[hybrid DFT (HSE06)] tin germanide SnGe5 [P2_1/m, No. 11], (001) biaxial strain, ε = +1%: calculated band-gap energy = 0.00 eV
[hybrid DFT (HSE06)] cadmium hafnium oxide CdHfO3 [R-3, No. 148]: calculated minimum vertical band gap = 4.837 eV
[DFT (PBEsol)] Cd3Zn3SSe5 [P3m1, No. 156]: mean atomic volume = 24.7 Å³ per atom
[ωB97X] C6H10O6 [C2], at 6 GPa: calculated minimum vertical band gap = 11.30 eV
[SOGGA] Rh-Cu-Zn-Ga compound Rh4CuZnGa2 [I4mm, No. 107] (remark: doubtful: it includes the strain energy of another functional's geometry): energy difference ΔE with respect to the P4/mmm arrangement having 100% dissimilar-atom pairs = 15.77 meV/atom
[DFT (PBEsol)] Pd2AgSn [P4/mmm]: formation enthalpy = -0.37 eV/atom
[PET-OMat-S (machine-learned potential)] Ba-La-Zn compound Ba3LaZn4 [P4/mmm, No. 123]: bulk modulus K = 25 GPa
[EAM (force field)] Au-Cu compound Au3Cu7 [C2/m, No. 12], uniaxial [100] strain of -1.2%: mean atomic volume = 13.2 Å³ per atom
[DFT (PBEsol)] columbite-type SnO2: electron band mass = 0.17 mₑ [experimental value: SnO2 (P42/mnm): electron mass 0.3 m_e (density-of-states)]
[MACE-MPA-0 (machine-learned potential)] lutetium scandium gallium oxide LuScGa2O6 [P-3, No. 147] (remark: without LO-TO splitting): top zone-centre optical mode = 663 1/cm
[hybrid DFT (HSE06)] CdGePAs [Pc, No. 7]: calculated band-gap energy = 1.12 eV
[DFT (PBEsol)] SiSn [Pnnm, No. 58]: mean atomic volume = 26.7 Å³ per atom
[DFT (r2SCAN)] Li4TeO5 [I4/m, No. 87]: formation enthalpy = -1.89 eV/atom
[hybrid DFT (HSE06)] Co-Ag-Cu-Al compound Co2AgCuAl6 [P3m1, No. 156], 12 GPa: calculated band-gap energy = 0.00 eV
[DFT (r2SCAN)] Mn-Co-Pd-Ni compound MnCo2PdNi4 [P-4m2, No. 115] (remark: doubtful: the cell isn't fully relaxed): formation enthalpy = -0.04 eV/atom
[hybrid DFT (HSE06)] hafnium niobium nitride HfNbN [P4/nmm, No. 129]: formation enthalpy = -1.18 eV/atom